We ran r²SCAN on Sc substituting for Y in La5Y3Sb8 (R-3m) (1 in 6) and found that its cell length a is 9.083 Å, its lattice parameter c is 22.17 Å, its doped-site bond distance d_avg, averaged over the 6 nearest neighbours is 3.078 Å and its relative change in volume per atom is -0.885 %.
We ran r²SCAN on a neutral Bi monovacancy in a sheet of bismuth rhodium bromide BiRhBr6 (32-atom cell) and found that its net spin magnetic moment per cell is 3 μ_B and its largest single-site spin moment (m_max) is 0.338 μ_B.
We ran GGA-PBEsol on Ru4Pt3 (I4/mmm) (remark: without LO-TO splitting) and found that its ω_max(Γ) is 258 cm^-1.
When Ga substituting for Zn (next to 1 Ni and 2 Zn) in La2NiZn3 (Pmm2) (1 in 12) is calculated with HSEsol, the density of electronic states g(E) within roughly 0.4 eV on either side of the Fermi level is 0.609 states/eV per atom.